Computed values

Compound  Symmetry  System  Method  Result
perovskite lanthanum lutetium oxide  -  +2% uniaxial strain along [100]  r²SCAN  energy difference ΔE with respect to the unstrained lattice 3.584 meV per atom; uniaxial normal stress (compression negative) 3.950 GPa
Mg8SeSTe6  Pm  -2% uniaxial strain along [010]  r2SCAN+D3(BJ)  energy difference ΔE with respect to the unstrained lattice 1.595 meV per atom; uniaxial normal stress (compression negative) -0.842 GPa
Cr2Co  Fd-3m  -1.5% biaxial strain in the (111) plane, other dimensions held  PET-MAD-S 1.6 (machine-learned potential)  energy difference ΔE with respect to the unstrained lattice 9.288 meV per atom; average of the two in-plane principal stresses (tension taken as positive) -9.218 GPa
Cs2Al2P2S  C2/m  -2% biaxial strain in the (001) plane  r²SCAN  energy difference ΔE with respect to the unstrained lattice 6.200 meV per atom; average of the two in-plane principal stresses (tension taken as positive) -1.836 GPa
B2AsSb  R3m  +1.5% uniaxial strain along [1-100]  GGA-PBEsol  energy difference ΔE with respect to the unstrained lattice 2.589 meV per atom; uniaxial normal stress (compression negative) 3.516 GPa
fluorite-type strontium chloride  Fm-3m  -0.8% uniaxial strain along [110]  PBEsol+D3(BJ)  energy difference ΔE with respect to the unstrained lattice 0.227 meV per atom; uniaxial normal stress (compression negative) -0.278 GPa
Sn4Si3C  P3m1  +0.75% biaxial strain in the (0001) plane  GFN1-xTB (tight binding)  energy difference ΔE with respect to the unstrained lattice 0.552 meV per atom; average of the two in-plane principal stresses (tension taken as positive) 0.602 GPa
CsClF6  R-3m  +2% uniaxial strain along [11-20]  SCAN+rVV10  energy difference ΔE with respect to the unstrained lattice 0.067 meV per atom; uniaxial normal stress (compression negative) 0.298 GPa
C  Fd-3m  +3% biaxial strain in the (110) plane, other dimensions held  GGA-PBEsol  energy difference ΔE with respect to the unstrained lattice 36.94 meV per atom; average of the two in-plane principal stresses (tension taken as positive) 33.31 GPa
MgHgBeS3  Imm2  -3% biaxial strain in the (001) plane  r²SCAN  energy difference ΔE with respect to the unstrained lattice 9.501 meV per atom; average of the two in-plane principal stresses (tension taken as positive) -2.558 GPa
SnPbGe4S2Te4  Cm  -1.5% biaxial strain in the (001) plane  r²SCAN  energy difference ΔE with respect to the unstrained lattice 1.766 meV per atom; average of the two in-plane principal stresses (tension taken as positive) -0.665 GPa
LuTi2Ga4  I4/mmm  +3.6% uniaxial strain along [001]  PET-OMAD-S (machine-learned potential)  energy difference ΔE with respect to the unstrained lattice 6.250 meV per atom; uniaxial normal stress (compression negative) 3.424 GPa
ZnAsS3  C2/m  +1.5% biaxial strain in the (001) plane  LDA  energy difference ΔE with respect to the unstrained lattice 4.080 meV per atom; average of the two in-plane principal stresses (tension taken as positive) 2.163 GPa
Ni2Ge (dinickel germanide)  P63/mmc  +1% biaxial strain in the (11-20) plane, other dimensions held  PET-OMat-S (machine-learned potential)  energy difference ΔE with respect to the unstrained lattice 2.690 meV per atom; average of the two in-plane principal stresses (tension taken as positive) 3.506 GPa
Ta2Si3C5  P3m1  -2.25% uniaxial strain along [0001], other dimensions held  SevenNet-l3i5 (machine-learned potential)  energy difference ΔE with respect to the unstrained lattice 7.062 meV per atom; uniaxial normal stress (compression negative) -8.639 GPa
Mg2Cd3Te5  I-4m2  +2.4% uniaxial strain along [100]  GGA-PBEsol  energy difference ΔE with respect to the unstrained lattice 2.200 meV per atom; uniaxial normal stress (compression negative) 0.866 GPa